DFT results

transition-state theory on rev-vdW-DF2//r²SCAN+rVV10 predicts that the reaction Si-H* + Ge2H6 → Si-GeH3* + GeH4 (ligand exchange on a hydrogen-ended surface; GeH3 = germyl) on Si(100)-2×1 fully terminated by H–Si–Si–H dimers (periodic cell with a 1.18 nm² cross section) (remark: not checked against measurements) has a log10 of the rate constant of crossing the barrier in s⁻¹ (from the adsorbed state, 300 °C) of -5.6 and a log10 of the rate constant of crossing the barrier in s⁻¹ (from the adsorbed state, 400 °C) of -2.9. RPBE//rev-vdW-DF2 predicts that (CH3)3CNH2 adsorbed on Rh(111) precovered with 7.9 CO per nm² (1.01 nm² cell) (remark: the same calculation in rev-vdW-DF2 missed its lab check on clean surfaces) has an adsorption energy (negative if bound) of 0.26 eV and a change in adsorption energy from the clean surface (positive if weaker) of 0.57 eV.